Within r²SCAN+U, ReTi2LaBaKO9 in Cm (remark: the magnetic order is undecided) is found to have a largest site-resolved magnetic moment of 0.93 Bohr magnetons and a magnetisation μ0M of 0.00 T. Within DFT (r2SCAN), Zn2OsMn4TcC in Pmmm is found to have a stabilisation of the most favourable collinear or non-collinear magnetic structure with respect to FM of 0.0 meV per magnetic atom. The (10-11) surface of Na6Cd2O2(O2)3 in P-6m2 was studied in r²SCAN+rVV10 (remark: perhaps lowered by a distortion), where its surface energy per unit area equals 0.96 J/m2. AlCdSbSe in Cc was studied in r²SCAN+rVV10, where its G equals 22 GPa and its Young's modulus equals 58 GPa. CoLa2Sb3 in P4/nmm was studied in r²SCAN+rVV10 (remark: the magnetic order is undecided), where its largest site-resolved magnetic moment equals 1.42 Bohr magnetons, its magnetisation μ0M equals 0.07 T, its absolute value of the spin polarization at EF equals 12 % and its energy change from FM to the most stable non-FM ordering equals 0.0 meV per magnetic atom. WVN3 in Pca21 was studied in DFT (r2SCAN), where its E_f equals -0.72 eV per atom. Rh2Co in Pnma was studied in DFT (r2SCAN), where its average volume per atom equals 13.0 A^3/atom. Within DFT (r2SCAN), Mo4Ir5Ge in P21/c is found to have an average volume per atom of 14.9 A^3/atom.